According to RPBE on r²SCAN geometries, vacancy-mediated rhenium diffusion in tetragonal Ru2Al3 in No. 139 (Al-substitutional, in a pair with V_Al, rich limits at Δμ_i = 0 or zero vacancy formation energy, whichever is reached first, without other compounds) (remark: the same calculation in r2SCAN missed its lab check; diffusion in real samples may be far faster) has an E_a for diffusion, equilibrium c_v, Ru-rich of 2.46 eV and an E_a for diffusion, equilibrium c_v, Al-rich of 3.58 eV.

At the PBEsol level, the band of the bend of SiH bonded to four Mo (the lower in wavenumber of 2 such; one mode per cell) at the reacting site after the step SiH2Cl* → SiH2* + Cl* (earlier: SiH2Cl2 dissociates at its bond to Cl) on clean (110) surface of molybdenum (slab model with a cell area of 1.1 nm²) (remark: such values missed their lab check in r2SCAN+rVV10; the product may have lower forms) shows a ν̃_harm of 445 cm^-1.

At the DD-PBE0 on HSE06 geometries level, a vacancy of Al next to interstitial H in θ-Al2O3 in C2/m (charge 0, spin 1, on the Al site with 4 O at a mean 1.77 Å, about C1 symmetry, nucleus: Al with 6 O at 1.81 to 1.97 Å, part of the defect, 3.53 Å from the atom with the most spin) (remark: the isotropic part lacks core polarization) shows a ²⁷Al isotropic hyperfine coupling constant of -14.0 MHz and a ²⁷Al dipolar hyperfine coupling b (A_∥ = a_iso + 2b) of 0.43 MHz.

According to HSE06, a nitrogen vacancy next to beryllium on the aluminum site in AlN (charge +1, spin 1/2, about Cs symmetry, nucleus: Be with 3 N at 1.70 Å, part of the defect, 3.61 Å from the atom with the most spin) has an isotropic ⁹Be HFCC a_iso of 0.51 MHz, a dipolar hyperfine coupling constant T of ⁹Be (A∥ = a_iso + 2T) of -0.45 MHz, a quadrupole interaction constant eQV_zz/h for ⁹Be of 2.11 MHz, a quadrupolar asymmetry parameter η_Q of 0.02, a spin density integrated over the atom's Voronoi cell of 0.053 electrons and an atomic p spin population ρ_p (PAW sphere) of 0.002 electrons.

According to a collision-limit estimate on ωB97M(2)//PBE0-D3(BJ), the gas-phase reaction Hf(SiH3)(OMe)3 → Hf(OMe)3 + SiH3 (remark: not checked against measurements) has a log10(k∞,max/s⁻¹) at 200 °C of -12.0, a log10(k∞,max/s⁻¹) at 300 °C of -6.7 and a log10(k∞,max/s⁻¹) at 400 °C of -2.9.

According to RPBE//rev-vdW-DF2, the step cyclo[CH(SiCl3)CHCHCHCH]* → (C5H5)* + SiCl3* on Si/Ti-terminated C54-TiSi2(131) (axes a < b < c) (remark: not checked against measurements) has a ΔE_rxn (species adsorbed separately) of -2.03 eV.

At the HSE06 on r²SCAN+rVV10 geometries level, antipolar o-ZrO2 (Pbca) (ε_xx = ε_yy = +1% referred to the polar phase's (101) plane, this phase's own lowest-energy orientation) (remark: not checked against measurements) shows a ΔE relative to the polar Pca2_1 film of -2.8 meV per formula unit.

According to transition-state theory on PBEsol with r²SCAN+rVV10's prefactor, a lone Ag adatom on stepped Os(0001) at the B step (triangular microfacet) (remark: the same calculation in r2SCAN+rVV10 missed its lab check on barriers) has a Γ_hop per path for step descent at 25 °C of 36000 s⁻¹, a Γ_hop per path for step descent at 100 °C of 1.2e+06 s⁻¹, a Γ_hop per path for step descent at 250 °C of 6e+07 s⁻¹ and a Γ_hop per path for step descent at 400 °C of 5.4e+08 s⁻¹.